Crystal  Symmetry  Case  Functional  Remark  Result
W2Rh  Fd-3m  on the lattice of Cr2Rh  PBEsol  -  average DOS within approximately ±0.2 eV of the Fermi level 0.525 states/eV per atom
Mo3Sn  P4/mmm  on the lattice of Ta3Sn  HSE06  -  average DOS within approximately ±0.2 eV of the Fermi level 0.761 states/eV per atom; mean Fermi speed 4.148 10⁵ m/s
RuPt4  R-3m  -  PBEsol+SOC  -  average DOS within approximately ±0.2 eV of the Fermi level 1.368 states/eV per atom
CdRh2In  Fm-3m  -  HSEsol  -  average DOS within approximately ±0.2 eV of the Fermi level 0.284 states/eV per atom; mean Fermi speed 7.656 10⁵ m/s
Mg2ScZrAu2Cu2  P-4m2  -  PBEsol  -  average DOS within approximately ±0.2 eV of the Fermi level 0.584 states/eV per atom; VRH shear modulus G 37.15 GPa; Hill Young's modulus EH 100.0 GPa; elastic constant C11 178.3 GPa; elastic constant C12 50.49 GPa; elastic constant C13 93.72 GPa
SrTiPt2Sn  I-4m2  -  WC  -  average DOS within approximately ±0.2 eV of the Fermi level 0.753 states/eV per atom
IrPdCuAl  F-43m  -1% uniaxial strain along [110]  PBEsol  -  average DOS within approximately ±0.2 eV of the Fermi level 0.374 states/eV per atom; mean Fermi speed 5.437 10⁵ m/s; strain energy per atom 0.830 meV per atom; tension-positive uniaxial stress -2.044 GPa
ordered Zr1.5Ti1.5C2  C2  on the lattice of Zr3Mo3C4  r²SCAN  -  average DOS within approximately ±0.2 eV of the Fermi level 0.578 states/eV per atom
YNi2Ga  P63/mmc  -  HSE06  -  average DOS within approximately ±0.2 eV of the Fermi level 0.398 states/eV per atom
YPd2Ge2  I4/mmm  -  optB88-vdW  -  average DOS within approximately ±0.2 eV of the Fermi level 0.527 states/eV per atom
TiN  -  +0.5% biaxial strain in the (001) plane  HSE06  -  average DOS within approximately ±0.2 eV of the Fermi level 0.333 states/eV per atom; mean Fermi speed 9.019 10⁵ m/s
NiZnGe  P4/nmm  -  SG4  -  average DOS within approximately ±0.2 eV of the Fermi level 0.539 states/eV per atom
B2 YZn  -  at 2 GPa  r²SCAN  -  average DOS within approximately ±0.2 eV of the Fermi level 0.928 states/eV per atom; mean Fermi speed 3.659 10⁵ m/s
Sr2Cu  Pnnm  on the lattice of Sr2Au  r2SCAN+D3(BJ)  -  average DOS within approximately ±0.2 eV of the Fermi level 0.664 states/eV per atom
NbMoPtAl5  Pmm2  -  rMS-RPBEl  -  average DOS within approximately ±0.2 eV of the Fermi level 0.425 states/eV per atom
Ta5V  P4/mmm  -  LDA  -  average DOS within approximately ±0.2 eV of the Fermi level 1.481 states/eV per atom
BaLaO  P4/nmm  -  PBEsol  doubtful: it relaxed to a cell whose proportions differ from the given one's by over 8%  average DOS within approximately ±0.2 eV of the Fermi level 1.512 states/eV per atom; VRH shear modulus G 10.37 GPa; Hill Young's modulus EH 25.19 GPa; elastic constant C11 53.81 GPa; elastic constant C12 -0.40 GPa; elastic constant C13 7.83 GPa
In4NAs3  R3m  -2.4% biaxial strain in the (0001) plane, other dimensions held  HSE06  -  average DOS within approximately ±0.2 eV of the Fermi level 0.063 states/eV per atom; strain energy per atom 14.23 meV per atom; mean biaxial stress (tension positive) -3.986 GPa
AgSn4  Ccce  -  r2SCAN+D3(BJ)+SOC  -  average DOS within approximately ±0.2 eV of the Fermi level 0.439 states/eV per atom
NbCuB  P-62m  -  HISS  -  average DOS within approximately ±0.2 eV of the Fermi level 0.321 states/eV per atom
V  Pm-3n  -  HSE06  -  average DOS within approximately ±0.2 eV of the Fermi level 0.375 states/eV per atom
TaNb2C2  Immm  -  LDA  -  average DOS within approximately ±0.2 eV of the Fermi level 0.358 states/eV per atom
TiNbSi2As2  P4mm  -  MS1  -  average DOS within approximately ±0.2 eV of the Fermi level 0.290 states/eV per atom
orthorhombic Ag3Sn  -  +1% biaxial strain in the (001) plane  PBEsol  -  average DOS within approximately ±0.2 eV of the Fermi level 0.246 states/eV per atom; strain energy per atom 1.450 meV per atom; mean biaxial stress (tension positive) 1.185 GPa
HfIrRh2  P4/mmm  -  HSE06  -  average DOS within approximately ±0.2 eV of the Fermi level 0.518 states/eV per atom; mean Fermi speed 6.350 10⁵ m/s
AgCu2AuSn2  I4mm  +3.6% shear strain between [110] and [001]  HISS+SOC  -  average DOS within approximately ±0.2 eV of the Fermi level 0.262 states/eV per atom
Si2CGe  P-4m2  -  MS-PBEl  -  average DOS within approximately ±0.2 eV of the Fermi level 0.138 states/eV per atom
RhCu3  Pmmm  -  r²SCAN  -  average DOS within approximately ±0.2 eV of the Fermi level 0.850 states/eV per atom; mean Fermi speed 3.420 10⁵ m/s; direction-averaged Drude plasma frequency 5.857 eV; orientationally averaged ρλ figure of merit 7.120 10⁻¹⁶ Ω m²
WMo8  I4/mmm  -  r²SCAN  -  average DOS within approximately ±0.2 eV of the Fermi level 0.544 states/eV per atom
Al3Ni2  Immm  +1% biaxial strain in the (100) plane  LDA  -  average DOS within approximately ±0.2 eV of the Fermi level 0.432 states/eV per atom
Cu2Ag  P-3m1  -  MS-PBEl  doubtful  average DOS within approximately ±0.2 eV of the Fermi level 0.336 states/eV per atom
Ti5Co  P4/mmm  -  LDA (VWN)  -  average DOS within approximately ±0.2 eV of the Fermi level 1.327 states/eV per atom; maximum atom-resolved spin moment 0.000 μB